| Compound | Symmetry | Theory | Result |
|---|---|---|---|
| Pt2RhSe6 | C2/m, No. 12 | r2SCAN+rVV10 | ε1 at 633 nm 8.1; Im(ε) at 633 nm 20 |
| Cs3Ir2O6 | R-3 | r²SCAN | Vzz at the Cs nucleus -14.0 ×10²¹ V/m²; ηQ(Cs) 0.61; Cs NQCC (absolute value) 1.16 MHz; highest nuclear quadrupole resonance frequency of cesium 0.239 MHz |
| YP3O9 | P21/m | r²SCAN | compression modulus 56 GPa |
| KPuO3 | Pm-3m, No. 221 | r2SCAN+U | average Bader volume per K atom 18.1 Å3; average Bader volume per Pu atom 14.6 Å3; average Bader volume per O atom 15.0 Å3 |
| Ba3Bi2TeO9 | P-3c1 | r²SCAN | ab-plane hole mass 1.4 m₀; mh* (∥ c) 1.1 m₀ |
| CuP2 | C2/c, No. 15 | r²SCAN | 400–700 nm absorption cross section per volume of a sphere in water in the small-particle limit 10 μm²/μm³; 700–1350 nm absorption cross section per volume of a sphere in water in the small-particle limit 8.2 μm²/μm³ |
| Sc5Mg4Ag | P4/mmm | r²SCAN | magnetization M 0.03 μ_B/atom |
| C38H30S2 | P-1, No. 2 | r2SCAN+rVV10 | me* 12.00 m₀ |